Simulation summary

Ni3In2Sb2 (C2/m), (001) surface, film thickness 9.9 Å
functional: LDA
remark: doubtful: it includes the strain energy of another functional's geometry
surface energy: 0.88 J/m2

Mo (Im-3m), (110) surface, 19.8 Å film
functional: GGA-PBE
remark: doubtful: it includes the strain energy of another functional's geometry
surface energy: 3.02 J/m2
lab value: Mo (Im-3m): mean surface energy = 1.96 J/m² (at melting point)